Simulation summary

formula & space group & method & result \\
\hline
Ir2SrB2 & #70 & DFT (r2SCAN) & percent expansion of the a axis for 1% volume expansion 0.38; Δb/b (%) per 1% ΔV/V 0.29; percentage change in lattice constant c for a volume change of 1% 0.33 \\
D019 Fe3Sn & P63/mmc & DFT (r2SCAN) & percent expansion of the a axis for 1% volume expansion 0.37; percentage change in lattice constant c for a volume change of 1% 0.26 \\
MnBaAsF & #129 & DFT (r2SCAN) & percent expansion of the a axis for 1% volume expansion 0.30; percentage change in lattice constant c for a volume change of 1% 0.39 \\
tetragonal Mn3Ge & #139 & DFT (r2SCAN) & percent expansion of the a axis for 1% volume expansion 0.26; percentage change in lattice constant c for a volume change of 1% 0.48 \\
ordered Cd0.5Zn0.5Se & #31 & r2SCAN+rVV10 & percent expansion of the a axis for 1% volume expansion 0.38; Δb/b (%) per 1% ΔV/V 0.29; percentage change in lattice constant c for a volume change of 1% 0.33 \\
AlNiHf & #189 & DFT (r2SCAN) & percent expansion of the a axis for 1% volume expansion 0.30; percentage change in lattice constant c for a volume change of 1% 0.40 \\
GaCdAsS & #160 & DFT (r2SCAN) & percent expansion of the a axis for 1% volume expansion 0.36; percentage change in lattice constant c for a volume change of 1% 0.28 \\
Ni3C & #167 & DFT (r2SCAN) & percent expansion of the a axis for 1% volume expansion 0.33; percentage change in lattice constant c for a volume change of 1% 0.34 \\
BaSiTeO6 & #149 & DFT (r2SCAN) & percent expansion of the a axis for 1% volume expansion 0.22; percentage change in lattice constant c for a volume change of 1% 0.56 \\
Fe6ZrGe6 & #191 & DFT (r2SCAN) & percent expansion of the a axis for 1% volume expansion 0.35; percentage change in lattice constant c for a volume change of 1% 0.29 \\
dolomite (CaMgC2O6) & - & DFT (r2SCAN) & percent expansion of the a axis for 1% volume expansion 0.21; percentage change in lattice constant c for a volume change of 1% 0.58 \\
BaCrSi4O10 & P4/ncc & r2SCAN+U & percent expansion of the a axis for 1% volume expansion 0.15; percentage change in lattice constant c for a volume change of 1% 0.70 \\
PtZnLa2O6 & #14 & DFT (r2SCAN) & percent expansion of the a axis for 1% volume expansion 0.22; Δb/b (%) per 1% ΔV/V 0.51; percentage change in lattice constant c for a volume change of 1% 0.23 \\
FeMg2O4 & #65 & r2SCAN+U & percent expansion of the a axis for 1% volume expansion 0.45; Δb/b (%) per 1% ΔV/V 0.28; percentage change in lattice constant c for a volume change of 1% 0.27 \\
β-SnSe & - & r2SCAN+rVV10 & percent expansion of the a axis for 1% volume expansion 0.20; Δb/b (%) per 1% ΔV/V 0.53; percentage change in lattice constant c for a volume change of 1% 0.27 \\
KNaTeO3·3H2O & #159 & DFT (r2SCAN) & percent expansion of the a axis for 1% volume expansion 0.31; percentage change in lattice constant c for a volume change of 1% 0.37 \\
ordered Mg0.25Cd0.25Zn0.5Se & #121 & r2SCAN+rVV10 & percent expansion of the a axis for 1% volume expansion 0.36; percentage change in lattice constant c for a volume change of 1% 0.28 \\
NiAs-type AlP & #194 & DFT (r2SCAN) & percent expansion of the a axis for 1% volume expansion 0.34; percentage change in lattice constant c for a volume change of 1% 0.32 \\
Nb2CoO6 & #60 & r2SCAN+U & percent expansion of the a axis for 1% volume expansion 0.32; Δb/b (%) per 1% ΔV/V 0.41; percentage change in lattice constant c for a volume change of 1% 0.27 \\
Ru6ScP4 & #187 & DFT (r2SCAN) & percent expansion of the a axis for 1% volume expansion 0.31; percentage change in lattice constant c for a volume change of 1% 0.38 \\
AuBiS2 & #166 & r2SCAN+rVV10 & percent expansion of the a axis for 1% volume expansion 0.57; percentage change in lattice constant c for a volume change of 1% -0.13 \\
Ta2TiO6 & #136 & r2SCAN+U & percent expansion of the a axis for 1% volume expansion 0.35; percentage change in lattice constant c for a volume change of 1% 0.30 \\
CuAu-type InMg & - & DFT (r2SCAN) & percent expansion of the a axis for 1% volume expansion 0.35; percentage change in lattice constant c for a volume change of 1% 0.30 \\
corundum-type Ga2O3 & - & DFT (r2SCAN) & percent expansion of the a axis for 1% volume expansion 0.30; percentage change in lattice constant c for a volume change of 1% 0.40 \\
ZnSrF4 & #88 & DFT (r2SCAN) & percent expansion of the a axis for 1% volume expansion 0.29; percentage change in lattice constant c for a volume change of 1% 0.41 \\
BiMg2O6As & #63 & DFT (r2SCAN) & percent expansion of the a axis for 1% volume expansion 0.28; Δb/b (%) per 1% ΔV/V 0.52; percentage change in lattice constant c for a volume change of 1% 0.20 \\
ScPtIn & P-62m & DFT (r2SCAN) & percent expansion of the a axis for 1% volume expansion 0.17; percentage change in lattice constant c for a volume change of 1% 0.65 \\
InCdPS & #160 & r2SCAN+rVV10 & percent expansion of the a axis for 1% volume expansion 0.34; percentage change in lattice constant c for a volume change of 1% 0.33 \\
ilmenite-type SnCaO3 & - & DFT (r2SCAN) & percent expansion of the a axis for 1% volume expansion 0.24; percentage change in lattice constant c for a volume change of 1% 0.51 \\
berlinite-type GaPO4 & - & DFT (r2SCAN) & percent expansion of the a axis for 1% volume expansion 0.40; percentage change in lattice constant c for a volume change of 1% 0.19 \\
Ga2BaSe4 & #66 & r2SCAN+rVV10 & percent expansion of the a axis for 1% volume expansion 0.20; Δb/b (%) per 1% ΔV/V 0.39; percentage change in lattice constant c for a volume change of 1% 0.41 \\
CoScB4 & #55 & DFT (r2SCAN) & percent expansion of the a axis for 1% volume expansion 0.29; Δb/b (%) per 1% ΔV/V 0.28; percentage change in lattice constant c for a volume change of 1% 0.42 \\